DFT results

Q: What does r2SCAN give for Al on Zr's site next to Hf on Zr's site in monoclinic ZrO2 (P21/c) (charge -1) (remark: such values missed their lab check)?
A: The initial-state O 1s BE shift vs. pristine bulk (one atom, 3.0 Å from defect center) is -0.12 eV, the initial-state O 1s BE shift vs. pristine bulk (one atom, 3.1 Å from defect center) is -0.47 eV, the initial-state O 1s BE shift vs. pristine bulk (one atom at 3.3 Å from the defect center, lower-valued of 2 distinct environments there) is -0.45 eV, the initial-state O 1s core-level binding energy shift relative to the pristine crystal for an atom 3.3 Å from the defect center (higher value of 2 inequivalent site types at that distance) is -0.14 eV, the initial-state O 1s BE shift vs. pristine bulk (one atom, 3.7 Å from defect center) is -0.17 eV and the initial-state O 1s BE shift vs. pristine bulk (one atom, 4.3 Å from defect center) is -0.78 eV.